Formula	System	Functional	Remark	Ni 2p3/2 binding energy shift relative to the substrate peak [eV]
bare NiSi(010), in the setting Pnma, whose b is the shortest axis	surface Ni atom (bonded to 4 Si, and to 2 C of the adsorbate; 0.2 Å above the adsorbate-free surface's top heavy atom) beside intact adsorbed CoCp(CO)2, coverage 0.89 per nm²	RPBE ΔSCF on r2SCAN+rVV10 geometries	its lab check passed, but had no case like this; the thin slab distorts; the surface is metastable, as it has a lower form; partly dissociated, with a bond stretched by over 18%; a bond of the surface opens	-0.62